DFT results

r²SCAN run on Ni₅Ba₆Se₁₅ [R32] finished: density ρ = 5.667 g/cc, average nearest-neighbor distance ⟨dNN⟩ = 2.608 Å, length of lattice vector a = 12.06 Å, unit cell dimension c = 16.05 Å, first-shell ⟨d⟩ at the Se site = 2.451 Å